- ZrAuZn (P63/mmc): PET-OMat-S (machine-learned potential) Hill shear modulus 53.29 GPa, Young's modulus E in the Hill approximation 139.0 GPa, Poisson's ratio (Voigt–Reuss–Hill average) 0.304, polycrystalline longitudinal sound velocity 4.157 km/s, transverse elastic wave velocity in the polycrystal 2.205 km/s, Debye temperature from elastic constants 280.7 K
- ScRuGa5 (P4/mmm): PET-OMat-S (machine-learned potential) Hill shear modulus 42.06 GPa, Young's modulus E in the Hill approximation 109.3 GPa, c11 151.2 GPa, c12 33.79 GPa, c13 77.24 GPa, c33 144.3 GPa
- CsZnGaF6 (P312): SevenNet-l3i5 (machine-learned potential) Hill shear modulus 13.24 GPa, Young's modulus E in the Hill approximation 35.16 GPa, c11 66.89 GPa, c12 34.25 GPa, c13 19.31 GPa, c33 41.80 GPa
- stannite Cu2HgGeTe4 (I-42m): PET-OMAD-S (machine-learned potential) Hill shear modulus 18.14 GPa, Young's modulus E in the Hill approximation 48.69 GPa, c11 67.19 GPa, c12 44.99 GPa, c13 43.80 GPa, c33 63.50 GPa